Simulation summary

Formula	Case	Method	Remark	Quadrupole coupling C_Q of ²H [MHz]	Field-gradient asymmetry η
amorphous 10:1:1 indium-gallium-zinc oxide	H atom (of a hydroxyl; nearest O at 0.977 and 1.98 Å; its O has In at 2.14 Å (which has 5 O), In at 2.20 Å (6 O)) at interstitial H (charge +1; as a hydroxyl; nearest metals In at 2.6 Å, Ga at 2.7 Å, In at 2.7 Å, In at 3.3 Å and In at 3.4 Å)	r2SCAN	such values missed their lab check, which had only other elements; a learned potential made the glass; includes a lasting rearrangement of the glass	0.259	0.09